compound  space group  theory  total magnetic moment per atom [μB per atom]
La2Co3NiSi4  P-4m2  DFT (r2SCAN)  0.00
Lu3Mg2MnS8  R-3m  DFT (r2SCAN)  0.29
KAmPo2  R-3m  r2SCAN+rVV10  0.00
TiFeIr4Zn2  P4/mmm  DFT (r2SCAN)  0.53
LiCrGe2O6  C2/c  r2SCAN+U  0.30
K2PaBr2Cl4  I4/mmm  r2SCAN+rVV10  0.11
SrCa2VF8  P2/m  r2SCAN+U  0.25
Cr2Ni3Rh4  C2/m  DFT (r2SCAN)  0.17
Sc8Cu2Ga  C2/m  DFT (r2SCAN)  0.00
Mg2Fe3As  R-3m  DFT (r2SCAN)  0.00
Sc5NSe4  I4/m  DFT (r2SCAN)  0.04
Ba4TiNb3O12  Im-3m  r2SCAN+U  0.00
V5Cr4Ni  P4/mmm  DFT (r2SCAN)  0.06
RbKMnI4  P21/m  r2SCAN+U+rVV10  0.00
Cr2MnNi9  P4/mmm  DFT (r2SCAN)  1.05
VCoNiAl  F-43m  DFT (r2SCAN)  0.75
CsCdUBr6  P312  r2SCAN+U  0.33
FeSnCl4  P21/c  r2SCAN+U+rVV10  0.00
Li2MnFe(BO3)2  Cc  r2SCAN+U  0.00
Sc6Co2Bi  Immm  DFT (r2SCAN)  0.00
AgPdF6  P-1  DFT (r2SCAN)  0.12
LaFe3Al2  P6/mmm  DFT (r2SCAN)  0.00
Cs3NaPu2O9  P-3m1  DFT (r2SCAN)  0.00
SrCaLa2  P4mm  DFT (r2SCAN)  0.00